low-density amorphous InGaZnO₄ (5.24 g/cm³), Zn atom (neighbours O at 1.88, 1.92, 2.03 and 2.16 Å; nearest metal In at 3.09 Å; 3.86 Å from the defect) at an O vacancy (charge +2; the missing O was bonded to 3 In and 1 Zn; nearest metals In at 2.4 Å, In at 2.6 Å, Zn at 2.8 Å, In at 3.2 Å and Zn at 3.3 Å) by HSE06 ΔSCF on r2SCAN geometries (remark: not checked against measurements; a learned potential made the glass; includes a lasting rearrangement of the glass; without the cell's charged background, about 0.2 eV higher per unit of positive charge) → core-level Zn 2p binding-energy shift (relative to its element's mean in the defect-free film) -0.80 eV